Calculated properties

r2SCAN+rVV10 gives C (P63/mmc) (graphitic structure, in shear on (10-10) along [-12-10], other stresses relaxed) (remark: not checked against measurements; in r2SCAN+rVV10 an instability sets in before the peak) a critical engineering shear strain at the stress peak of 31.5 %.
RPBE gives GaP (F-43m) (in shear on (111) along [1-10], other stresses relaxed) (remark: not checked against measurements) a critical engineering shear strain at the stress peak of 31.5 %.